With r²SCAN+rVV10 on r²SCAN geometries, we obtain for (100) cleavage with Y replacing Cu atoms at the fracture plane in copper (Fm-3m, cubic) (Y areal density 3.92 nm⁻², i.e. 1 per 4 in-plane primitive cells, uncharged cell, interlayer spacing 1.79 Å at the cut) (remark: not checked against measurements) a change in the rigid work of separation per Y atom (from the pure crystal's) of -0.82 eV, a peak traction (in rigid separation, estimated at r2SCAN's peak opening) of 20.8 GPa and a relative change in the peak traction (from the pure crystal's, estimated at r2SCAN's peak opening) of -17.7 %.
With DFT-r2SCAN, we obtain for (100) cleavage with Y replacing Mo atoms at the fracture plane in molybdenum (Im-3m, cubic) (Y areal density 2.52 nm⁻², i.e. 1 per 4 in-plane primitive cells, uncharged cell, interlayer spacing 1.58 Å at the cut) (remark: not checked against measurements; r2SCAN probably overstates the clean faces' magnetism) a change in the rigid work of separation per Y atom (from the pure crystal's) of -2.70 eV, a peak traction (in rigid separation) of 35.8 GPa and a relative change in the peak traction (from the pure crystal's) of -16.4 %.